Simulation summary

Q: What does rev-vdW-DF2//r2SCAN+rVV10 give for an inhibitor layer of 2,2,6,6-tetramethyl-3,5-heptanedione (enol) (bound by Hthd + OH* → C11H19O2* + H2O) on amorphous HfO2 with 6.7 OH per nm² (1.19 nm² cell) (remark: r2SCAN+rVV10 missed its lab check on layers' densities and losses; one patch of a glass that a learned potential made)?
A: The reaction energy per added molecule (from 0 to 0.8 per nm²) is -0.72 eV, the reaction energy per added molecule (from 0.8 to 1.7 per nm²) is -0.57 eV and the reaction energy per added molecule (from 1.7 to 2.5 per nm²) is 2.17 eV.

Task: estimate the ωB97M-V//ωB97X-D3(BJ) result for the gas-phase dissociation Co(CO)2(NO)(OH2)⁻ (in loosely held pieces) → Co(CO)(NO)(OH2)⁻ (as loosely held pieces) + CO (remark: not checked against measurements; spin-contaminated).
Answer: dissociation energy at 0 K 1.26 eV

Task: estimate the r2SCAN ΔSCF on r2SCAN+rVV10 geometries result for a surface Co atom (bonded to 9 Co, and to C of the adsorbate; 0.2 Å above the adsorbate-free surface's top heavy atom; one of 2 alike) beside reacted W(CO)6 (split into C5O5W (on Co) and CO (on Co)) on bare Co(0001) (coverage 1.19 per nm²) (remark: its lab check passed, but had no case like this; other products may be lower; about the mean of a spin-split line).
Answer: core-level Co 2p3/2 binding-energy shift (relative to the substrate's own line) -0.21 eV, initial-state part of the Co 2p3/2 shift (relative to the substrate's own line) -0.21 eV and final-state (screening) part of the Co 2p3/2 shift (relative to the substrate's own line) 0.00 eV

Q: What does transition-state theory on r2SCAN+rVV10 give for the reaction TaCl5 → TaCl4* + Cl* at a full inhibitor layer of (dimethylamino)trimethylsilane (bound by SiMe3(NMe2) → SiC5H14N* + ½ H2; 2.0 per nm²), less one molecule per cell, on bare (110) face of molybdenum (supercell area 1.54 nm², p_gas = 10 Pa) (remark: not checked against measurements; the product can fall back, so it assumes a further step that takes 1 s; with estimated vibrations)?
A: The log10 of the net rate per site in s⁻¹, ignoring competing reactions (250 °C) is 0.3, the log10 of the net rate per site in s⁻¹, ignoring competing reactions (400 °C) is 0.2 and the log10 of the net rate per site in s⁻¹, ignoring competing reactions (550 °C) is 0.2.

Q: What does r2SCAN+rVV10 give for a 3-atom bismuth nucleus on the surface of monolayer WSe2 (most stable flat-lying geometry)?
A: The shortest Bi-Bi distance within the cluster is 2.86 Å, the shortest distance to a surface Se atom is 3.45 Å, the net Bader charge on the cluster is 0.16 e, the net Hirshfeld spin moment on the cluster is 0.7 μB and the adhesion energy against the free cluster frozen in this shape (positive if bound) is 0.69 eV.

Q: What does r2SCAN+rVV10 give for the etch step (*O)3Si(CH3) + HCl(g) → (*O)3SiCl + CH4(g) (HCl replacing CH3) on a-SiO2 with 4.1 Si-CH3 groups/nm² (at the Si atom initially coordinated to three O at 1.61, 1.64 and 1.66 Å and one C at 1.84 Å, breaking the 1.84 Å bond, 1.45 nm² supercell) (remark: not checked against measurements; one patch of a glass that a learned potential made; one site of one small amorphous model)?
A: The adsorption energy before reaction (negative if bound) is -0.37 eV.

Q: What does r2SCAN+rVV10 give for tetragonal (P42/nmc) Hf0.5Zr0.5O2:Al with Al at a cation-site fraction of 6.25% and compensating V_O at an O-site fraction of 1.56% (epitaxial constraint: polar phase (001), biaxial strain -2%, orientation of lowest energy for this phase, 1 SQS, Hf15Zr15Al2O63) (remark: not checked against measurements)?
A: The shortest edge of the pseudocubic cell is 4.919 Å, the middle edge of the pseudocubic cell is 5.096 Å and the longest edge of the pseudocubic cell is 5.135 Å.

Task: estimate the PBEsol with a finer k-mesh on r2SCAN+rVV10 geometries result for a shorted capacitor of wurtzite Al0.67Sc0.33N (0001) between Pt(111) electrodes (16 cation planes thick, ordered alloy with zigzag chains of the rarer cation, fcc Pt strained to fit the film, abrupt single-domain model) (remark: the same calculation in r2SCAN+rVV10 missed its lab check; includes any change in the interface's bonding).
Answer: change in the electron barrier on polarization switching (pointing away from the electrode minus toward it) -0.30 eV

Task: estimate the r²SCAN result for an O vacancy holding two H (charge +2) in amorphous In-Zn oxide (In:Zn = 1:1) (remark: not checked against measurements; a learned potential made the glass; without the cell's charged background, about 0.2 eV higher per unit of positive charge; with the core hole its sign may differ; some sites aren't minima in HSE06).
Answer: initial-state O 1s binding-energy shift (averaged over the O other than a hydroxyl's within 4 Å of the defect, relative to the same atoms without it, mean over 4 sites) 0.15 eV, initial-state O 1s binding-energy shift (averaged over the O other than a hydroxyl's within 4 Å of the defect, relative to the same atoms without it, lowest of 4 sites) 0.12 eV and initial-state O 1s binding-energy shift (averaged over the O other than a hydroxyl's within 4 Å of the defect, relative to the same atoms without it, highest of 4 sites) 0.17 eV

Task: estimate the PBEsol result for monoclinic (P21/c) Hf0.5Zr0.5O2 with Co on 3.12% of the cation sites and compensating vacancies on 1.56% of the O sites (stress-free, one quasi-random Zr16Hf15CoO63 cell).
Answer: mean static permittivity (at fixed strain) 19.2, lowest principal static permittivity (at fixed strain) 16.0, middle principal static permittivity (at fixed strain) 20.1 and highest principal static permittivity (at fixed strain) 21.6

Task: estimate the r²SCAN result for an O atom (bonded to 1 In, 1 Ga and 1 Zn at 1.80 to 2.17 Å) in amorphous InGaZnO4 of low density (5.53 g/cm³) (defect-free, quenched sample 4) (remark: such values missed their lab check; a learned potential made the glass).
Answer: quadrupole coupling C_Q of ¹⁷O 4.75 MHz and field-gradient asymmetry η 0.69

Q: What does r2SCAN+rVV10 give for wurtzite-type AlN with gadolinium substituted on 16.7% of the cation sites ((0001) growth plane, +3% biaxial strain, disorder represented by a single quasi-random Al40Gd8N48 supercell)?
A: The effective coordination number of Al is 3.9, the mean bond length of Al is 1.934 Å, the effective coordination number of Gd is 4.2, the mean bond length of Gd is 2.275 Å, the effective coordination number of N is 3.6 and the mean bond length of N is 1.951 Å.

Task: estimate the harmonic transition-state theory on optB88-vdW//rev-vdW-DF2 result for F loss from adsorbed Mo(NH3)F2 to give Mo(NH3)F* and F* on β-Mo2N(001) with Mo/N termination (remark: the same calculation in rev-vdW-DF2 missed its lab check on barriers).
Answer: log10 of the forward rate constant in s⁻¹ (200 °C) 3.9, log10 of the forward rate constant in s⁻¹ (300 °C) 5.5, log10 of the forward rate constant in s⁻¹ (400 °C) 6.5 and log10 of the backward rate constant in s⁻¹ (300 °C, per site at unit coverages) 10.3

Q: What does harmonic transition-state theory on optB88-vdW//rev-vdW-DF2 give for the reaction Rh(EtCp)(chd)* → Rh(cyclo[CH2CHCHCHCHCH])(EtCp)* + H* on Rh(211) (chd: 1,3-cyclohexadiene) (remark: the same calculation in rev-vdW-DF2 missed its lab check on barriers; a bond is so stretched that an adsorbate may be little more than its pieces; further bonds break past the saddle)?
A: The log10 of the backward rate constant in s⁻¹ (300 °C, per site at unit coverages) is -5.5.

Task: estimate the HISS result for an O vacancy near the interface of amorphous Al2O3 on amorphous InGaZnO4 (6.6 Å into the amorphous InGaZnO4 from interface 2, total charge +2, reaction: H in the O vacancy + H on a nearby anion → the vacancy + H2) (remark: one path at one site in one model; the reactants have a lower arrangement; not checked against measurements).
Answer: forward barrier 0.48 eV and reaction energy (final less initial state) -0.48 eV

Task: estimate the r2SCAN+rVV10 result for the etch step *AlF + *N + HF(g) + HF(g) → *AlF-F + *N-H + HF(g) (HF splitting its H-F bond over AlF and N, with a second HF as the proton's relay) on AlN(10-10), with one F on each top Al and one H on each top N (0.93 nm² cell) (remark: not checked against measurements; a higher saddle may lie on the way; the saddle covers only a later part of the step; the saddle covers only part of the step).
Answer: reverse barrier (from an intermediate) 1.01 eV